Calculated properties

## the reaction Al(CH3)2Cl* → Al(CH3)Cl* + CH3* on Al/Ni-terminated NiAl(110) precovered with 3.2 CH2CHCH2 per nm², 0.94 nm² cell
harmonic transition-state theory on RPBE//rev-vdW-DF2 results
remark: the barrier may be too high, as the path starts above the reactants' lowest state; the saddle has no imaginary mode on a rigid slab; may be too fast, as any rise to the separated fragments isn't counted; the reactant is unbound in this method, so this means little
log₁₀ of the forward rate constant kf (s⁻¹) at 200 °C: 4.8
log₁₀ of the forward rate constant kf (s⁻¹) at 300 °C: 6.1
log₁₀ of the forward rate constant kf (s⁻¹) at 400 °C: 7.0

## dissociation of adsorbed CCHCHCO into adsorbed CCHCHC and O on Ir(100)
harmonic transition-state theory on rev-vdW-DF2 results
remark: this method missed its lab check on barriers
log₁₀ of the forward rate constant kf (s⁻¹) at 200 °C: 1.2
log₁₀ of the forward rate constant kf (s⁻¹) at 300 °C: 3.2
log₁₀ of the forward rate constant kf (s⁻¹) at 400 °C: 4.6
base-10 logarithm of the per-site reverse rate constant in s⁻¹ at 300 °C and unit coverages: 3.6

## *CH3CH(CH3)N → *CH3C(CH3)N + *H on Ni2Al3(10-11) (Al-terminated)
harmonic transition-state theory on optB88-vdW//rev-vdW-DF2 results
remark: the same calculation in rev-vdW-DF2 missed its lab check on barriers
log₁₀ of the forward rate constant kf (s⁻¹) at 200 °C: 7.6
log₁₀ of the forward rate constant kf (s⁻¹) at 300 °C: 8.6
log₁₀ of the forward rate constant kf (s⁻¹) at 400 °C: 9.2
base-10 logarithm of the per-site reverse rate constant in s⁻¹ at 300 °C and unit coverages: 8.1

## reaction Ru(EtCp)(dmpd)* → Ru(cyclo[C(CH2CH3)CCHCHCH])(dmpd)* + H* on Ru(10-15), dmpd: 2,4-dimethylpentadienyl
harmonic transition-state theory on rev-vdW-DF2 results
remark: this method missed its lab check on barriers; the barrier may be far too high, as the path may not begin at the reactant's lowest pose; no saddle, as the path falls straight to the products
log₁₀ of the forward rate constant kf (s⁻¹) at 200 °C: 9.9
log₁₀ of the forward rate constant kf (s⁻¹) at 300 °C: 10.4
log₁₀ of the forward rate constant kf (s⁻¹) at 400 °C: 10.7

## elementary step Si2H6* → SiH3SiH2* + H* on NiSi(111) (Ni/Si termination, Cl precoverage 6.9 nm⁻²), periodic surface cell of 1.16 square nanometres
harmonic transition-state theory on r2SCAN+rVV10//rev-vdW-DF2 results
remark: the same calculation in rev-vdW-DF2 missed its lab check on clean surfaces' barriers; the surface itself rearranges
log₁₀ of the forward rate constant kf (s⁻¹) at 200 °C: 13.0
log₁₀ of the forward rate constant kf (s⁻¹) at 300 °C: 12.8
log₁₀ of the forward rate constant kf (s⁻¹) at 400 °C: 12.7

## SiH2Cl2* → SiHCl2* + H* on CsCl-type RuSi(110), Ru/Si termination, 6.2 CO per nm² precoverage, periodic surface cell of 0.97 square nanometres
harmonic transition-state theory on optB88-vdW//rev-vdW-DF2 results
remark: the same calculation in rev-vdW-DF2 missed its lab check on clean surfaces' barriers
log₁₀ of the forward rate constant kf (s⁻¹) at 200 °C: 6.4
log₁₀ of the forward rate constant kf (s⁻¹) at 300 °C: 7.6
log₁₀ of the forward rate constant kf (s⁻¹) at 400 °C: 8.4
base-10 logarithm of the per-site reverse rate constant in s⁻¹ at 300 °C and unit coverages: 4.5
base-10 logarithm of the reaction probability per incident gas molecule at 300 °C, if not blocked by the layer: -1.0

## the reaction Rh(acac)(cod)* → Rh(acac)* + cod* on Rh(111) precovered with 1.3 acac per nm², 1.57 nm² cell, acac: acetylacetonate, cod: 1,5-cyclooctadiene
harmonic transition-state theory on r2SCAN+rVV10//rev-vdW-DF2 results
remark: the same calculation in rev-vdW-DF2 missed its lab check on clean surfaces' barriers; the slab's lower magnetic state isn't used; may be too fast, as any rise to the separated fragments isn't counted
log₁₀ of the forward rate constant kf (s⁻¹) at 200 °C: -11.7
log₁₀ of the forward rate constant kf (s⁻¹) at 300 °C: -7.0
log₁₀ of the forward rate constant kf (s⁻¹) at 400 °C: -3.8
base-10 logarithm of the reaction probability per incident gas molecule at 300 °C, if not blocked by the layer: -0.8

## reaction AlH(CH3)2* → AlH(CH3)* + CH3* on Al-terminated RuAl(100) precovered with 1.9 chd per nm², 1.61 nm² cell, chd: 1,3-cyclohexadiene
harmonic transition-state theory on rev-vdW-DF2 results
remark: this method missed its lab check on clean surfaces' barriers
log₁₀ of the forward rate constant kf (s⁻¹) at 200 °C: 2.9
log₁₀ of the forward rate constant kf (s⁻¹) at 300 °C: 4.7
log₁₀ of the forward rate constant kf (s⁻¹) at 400 °C: 6.0
base-10 logarithm of the per-site reverse rate constant in s⁻¹ at 300 °C and unit coverages: 7.2
base-10 logarithm of the reaction probability per incident gas molecule at 300 °C, if not blocked by the layer: 0.0